{"compound": "cubic dicopper sulfide", "space_group": "Pn-3m", "system": "-1.5% biaxial strain in the (001) plane", "method": "B3PW91", "calculated bandgap [eV]": 2.6, "experiment": "unstrained Cu2S (phase not stated): band gap = 1.2 eV (0 K)"}
{"compound": "MnTa2W2Cr", "space_group": "C2/m", "method": "DFT-PBEsol", "wavenumber of the lowest-lying optical phonon at the Brillouin zone centre (negative if imaginary) [cm⁻¹]": 102.7}
{"compound": "rhombohedral ordered In0.25Al0.75P0.5Sb0.5", "space_group": "R3m", "method": "DFT-r2SCAN", "E_form [eV per atom]": -0.4}
{"compound": "triclinic Ga2Ge4O11", "space_group": "P-1", "method": "r²SCAN+D3(BJ)", "calculated bandgap [eV]": 2.5}
{"compound": "La2NiZnS6", "space_group": "R-3", "system": "+3% biaxial strain in the (0001) plane", "method": "DFT (LDA)", "remark": "doubtful: it includes the strain energy of another functional's geometry", "E_strain [meV atom⁻¹]": 32.33}
{"compound": "rhombohedral ordered Mg0.5Cd0.5Al0.5Ga1.5Se4", "space_group": "R3m", "method": "MACE-MPA-0 (machine-learned potential)", "remark": "without LO-TO splitting", "highest phonon wavenumber at q = 0 (without LO–TO splitting) [cm⁻¹]": 293}
{"compound": "monoclinic ordered Sn0.25Si0.75O2", "space_group": "C2/m", "method": "HSEsol", "calculated Eg (direct) [eV]": 4.932}
{"compound": "hexagonal ordered Rb3P0.5As0.5", "space_group": "P-6m2", "method": "PBE+D3(BJ)", "volume [Å³ per atom]": 42}